Computed values

| Formula | Symmetry | System | Theory | Calculated E_gap [eV] |
|---|---|---|---|---|
| K2PdS2 | Immm, #71 | - | GGA-PBEsol | 1.04 |
| MgHg2Te3 | Cc | (010) surface, 6.9 Å film | HSE06 | 1.87 |
| NbSe2I2 | C2/m, #12 | 2D sheet, 2L | HSE06+D3 | 1.93 |
| AgAl | Fd-3m, #227 | - | r2SCAN+D4 | 0.00 |